{"compound": "CsYCoSe3", "space_group": "Cmcm, #63", "method": "r2SCAN+rVV10", "mean Bader basin volume (Cs) [Å³]": 37.3, "mean Bader basin volume (Y) [Å³]": 14.8, "mean Bader basin volume (Co) [Å³]": 14.0, "mean Bader basin volume (Se) [Å³]": 36.4}
{"compound": "La4CuN2", "space_group": "Cmcm, #63", "method": "r²SCAN", "mean Bader basin volume (La) [Å³]": 24.6, "mean Bader basin volume (Cu) [Å³]": 29.5, "mean Bader basin volume (N) [Å³]": 16.8}
{"compound": "Pr2Cr3Co14", "space_group": "R-3m, #166", "method": "r²SCAN", "mean Bader basin volume (Pr) [Å³]": 18.5, "mean Bader basin volume (Cr) [Å³]": 10.9, "mean Bader basin volume (Co) [Å³]": 13.3}
{"compound": "YAuGeTe3", "space_group": "P21/m, #11", "method": "r2SCAN+rVV10", "mean Bader basin volume (Y) [Å³]": 15.9, "mean Bader basin volume (Au) [Å³]": 25.3, "mean Bader basin volume (Ge) [Å³]": 22.3, "mean Bader basin volume (Te) [Å³]": 37.0}